DFT results

| Compound | System | Method | Remark | ¹⁷O NMR quadrupolar coupling parameter C_Q [MHz] |
|---|---|---|---|---|
| amorphous InGaZnO4 | O atom (bonded to 1 Ga and 2 Zn at 1.82 to 1.97 Å), defect-free, quenched sample 2 | HSE06 on r2SCAN geometries | such values missed their lab check; a learned potential made the glass | 4.17 |